compound; symmetry; case; theory; remark; result
PbSn4Te5; I4/mmm; (110) surface, 6.4 Å film; DFT (PBE); -; "⟨d_NN⟩ 2.970 angstrom; extent of the slab's atomic coordinates along the surface normal 3.355 angstrom; minimum interatomic distance 2.950 angstrom"
B31 NiSi(001) slab; -; 14.0 Å thick; DFT (PBE); -; "⟨d_NN⟩ 2.284 angstrom; extent of the slab's atomic coordinates along the surface normal 12.62 angstrom; minimum interatomic distance 2.256 angstrom"
MgCdZn2S4 (magnesium cadmium zinc sulfide); P3m1; (11-20) slab, 5.9 Å thick; DFT (PBEsol); -; "⟨d_NN⟩ 2.330 angstrom; extent of the slab's atomic coordinates along the surface normal 4.480 angstrom; minimum interatomic distance 2.233 angstrom"
AuCuGe2; P-3m1; (10-10) surface, 13.7 Å film; DFT (PBE); -; "⟨d_NN⟩ 2.541 angstrom; extent of the slab's atomic coordinates along the surface normal 12.24 angstrom; minimum interatomic distance 2.447 angstrom"
rock-salt CaSe; Fm-3m; (110) surface, 4.2 Å film; DFT (PBE); -; "⟨d_NN⟩ 2.791 angstrom; extent of the slab's atomic coordinates along the surface normal 2.264 angstrom; minimum interatomic distance 2.791 angstrom"
WReS4 (tungsten rhenium sulfide); Cm; nanosheet, 1 monolayer; PBE+D3(BJ); -; "⟨d_NN⟩ 2.395 angstrom; height difference Δz between the highest and lowest atoms 3.308 angstrom; a-axis length 3.109 angstrom; cell parameter along the b axis 5.494 angstrom"
α-NaAlO2(11-20) slab; -; 7.2 Å thick; DFT (PBEsol); -; "⟨d_NN⟩ 1.962 angstrom; extent of the slab's atomic coordinates along the surface normal 6.433 angstrom; minimum interatomic distance 1.765 angstrom"
RuCo2 intermetallic; P-3m1; (0001) slab, 6.1 Å thick; DFT (PBEsol); not the ground state; "⟨d_NN⟩ 2.497 angstrom; extent of the slab's atomic coordinates along the surface normal 4.031 angstrom; minimum interatomic distance 2.497 angstrom"